## Ba2Cu2P2Te2O13 (C2/c)
r2SCAN meta-GGA results
sizes of spin moments (with spin-orbit coupling, Cu): 0.68 μB

## MgAuO2 (P-1)
r2SCAN meta-GGA results
theoretical least direct gap: 1.46 eV
theoretical band gap with spin-orbit coupling: 1.09 eV

## Cu3Au3Ga (P63/m)
r2SCAN meta-GGA results
colour CIELAB (L*): 87
colour CIELAB (a*): 3
colour CIELAB (b*): 12
colour CIELAB (C*): 13

## Rb2CrI5 (Cm)
r2SCAN+U+rVV10 results
distance to the next valence band of its spin: 0.00 eV

## ZrMoAl (Amm2)
r2SCAN meta-GGA results
nearest neighbours (Mo–Mo): 2.57 Å
nearest neighbours (Al–Al): 2.59 Å
nearest neighbours (Mo–Al): 2.60 Å
nearest neighbours (Zr–Al): 3.06 Å

## Pd8Cu2Sn (C2/m)
r2SCAN meta-GGA results
volume: 14.7 Å³ per atom

## AuCu3-type USn3
r2SCAN meta-GGA results
nearest neighbours (U–Sn): 3.30 Å

## Ta2Pt (Fmmm)
r2SCAN meta-GGA results
resistivity times mean free path along worst axis: 10.8 ×10⁻¹⁶ Ω m²

## BaAu4Bi4 (P42/nmc)
r2SCAN+rVV10 results
mean Bader basin volume (Ba): 31.6 Å³
mean Bader basin volume (Au): 26.7 Å³
mean Bader basin volume (Bi): 28.0 Å³

## TaFe2Zn (Fm-3m)
r2SCAN meta-GGA results
volume: 13.4 Å³ per atom

## La4BiAsTe2 (P2/m)
r2SCAN+rVV10 results
formation energy: -1.73 eV per atom

## dirubidium sulfide (Pnma)
r2SCAN+rVV10 results
electron density of states mass: 0.32 m_e
effective density of conduction states at 300 K: 4.5e+18 per cm³
distance to the next conduction band: 1.08 eV
hole mass: 2.8 m_e
hole density of states mass: 2.8 m_e
effective density of valence states at 300 K: 1.2e+20 per cm³